First-principles data

| Formula | Case | Functional | Remark | Result |
|---|---|---|---|---|
| amorphous In-Ga-Zn oxide (In:Ga:Zn = 2:2:1) | O atom (of a hydroxyl; neighbours Zn at 1.99 Å (which has 4 O), In at 2.15 Å (6 O); H at 0.986 Å; 0.99 Å from the defect) at interstitial H (charge +1; as a hydroxyl; nearest metals Zn at 2.3 Å, Zn at 2.5 Å, In at 2.7 Å, Ga at 2.9 Å and Ga at 3.0 Å) | r2SCAN | not checked against measurements; a learned potential made the glass; includes a lasting rearrangement of the glass; without the cell's charged background, about 0.2 eV higher per unit of positive charge; with the core hole its sign may differ | initial-state contribution to the O 1s binding energy shift from the average over O atoms in the defect-free film 0.06 eV; initial-state O 1s core-level shift (CLS) from the same atom's binding energy in the pristine structure 0.23 eV |
| substitutional S on Al sites at the Al3Sc(111)/O-terminated α-quartz SiO2(0001) coincidence interface | A = 0.87 nm² per solute, coincidence lattice of 3:4 surface meshes, azimuthal rotation 30°, SiO2 strained by 1.7% and 1.7% | r2SCAN | not checked against measurements; an idealized interface, with no sites tried inside the SiO2; the partner has distorted; a lower structure may exist | lowest segregation energy, referenced to a substitutional site in bulk Al3Sc (negative values favour segregation) -3.04 eV |
| interfacial Si in the Cu(111)/N-TiN(111) coincidence interface (N-terminated TiN) | A = 0.66 nm² per solute, coincidence lattice of 4:3 surface meshes, azimuthal rotation 30°, TiN strained by -2.4% and -2.4% | r2SCAN | this method missed its lab check; an idealized interface, with no sites tried inside the TiN | Rice-Wang ΔW_sep per solute, solute retained on the cleaved TiN surface (< 0 embrittling) -1.35 eV; change in work of separation per unit area, solute on the TiN fracture surface -0.33 J/m2 |
| interstitial B at the coincidence interface of Al3Sc(111) with Ru(0001) | one solute atom per 0.87 nm², matched at 3:13 surface cells, rotated by 16.1°, Ru strained by 2.7% and 2.7% | RPBE | the same calculation in r2SCAN missed its lab check; an idealized interface, with no sites tried inside the Ru; the conductor would break within itself first | Rice-Wang ΔW_sep per solute, solute retained on the cleaved Al3Sc surface (< 0 embrittling) 0.53 eV |